Calculated properties

Within a mean-field microkinetic model on rev-vdW-DF2 (worse than guessing on published processes), thermal ALD of tungsten films on W(110) from WF6, with NH3 as the second reactant (doses: 10 Pa for 2 s then 100 Pa for 10 s, with 5 s purges) (remark: this model missed its lab check; saturation is unsure, as dense layers rebuild the surface; no growth of W, with solid W2N favoured; that may be false, as this functional puts deposition too far uphill) is found to have a net W growth per cycle at 100 °C of 0.00 atoms/nm² and a net W growth per cycle at 200 °C of 0.00 atoms/nm².